orthorhombic Al4 Ir1 Pt3 Sr2 [C222], Pt-site Fe (Fe_Pt) (4-fold site), site fraction 1/9 by r2SCAN -> density of states within about 0.4 eV of the Fermi level 0.458 states/eV per atom, spin polarisation near the Fermi level -5.46 %, net spin moment of the cell 1.811 μB, largest spin moment on one atom 2.488 μB
tetragonal Cu1 S4 Se4 Zr4 [I-4m2], S-site P (P_S), site fraction 1/8 by r2SCAN -> density of states within about 0.4 eV of the Fermi level 0.230 states/eV per atom
Ir3PtGe4 [Pm], Al substituting for Ge (next to 4 Ir and 2 Pt), 1 in 16 by HSE06 -> density of states within about 0.4 eV of the Fermi level 0.271 states/eV per atom
trigonal Ag5 O6 Pb2 [P-31m], Pb-site As (As_Pb), 25% As-doped by LDA -> density of states within about 0.4 eV of the Fermi level 0.086 states/eV per atom
rhombohedral C5 Ti8 [R-3m], C-site Cl (Cl_C) (site 2 of 3), 20% Cl-doped by PBEsol -> density of states within about 0.4 eV of the Fermi level 0.513 states/eV per atom
tetragonal Al5 Ni1 [I4/mcm] by r²SCAN+SOC -> density of states within about 0.4 eV of the Fermi level 0.267 states/eV per atom
orthorhombic Ca1 Ga1 Ir1 Sn1 [Cmc2₁], Sn-site Bi (Bi_Sn), site fraction 1/8 by MS-PBEl -> density of states within about 0.4 eV of the Fermi level 0.429 states/eV per atom
tetragonal Ca1 P3 Rh4 [P4/mmm], neutral missing P atom (v_P) (8-fold site), cell size N_atoms = 32 by HISS -> density of states within about 0.4 eV of the Fermi level 0.243 states/eV per atom